First-principles data

MnFePtNi (P4mm), (110) surface, 11.4 Å film by PBEsol → mean distance to the closest neighbouring atom 2.467 Å, film thickness (nucleus to nucleus) 9.841 Å, min. internuclear distance 2.349 Å
ordered Ba$_{0.5}$Sr$_{0.5}$FI (R-3m), (11-20) surface, d$_{slab}$ = 4.3 Å by PBEsol → mean distance to the closest neighbouring atom 2.810 Å, film thickness (nucleus to nucleus) 2.499 Å, min. internuclear distance 2.322 Å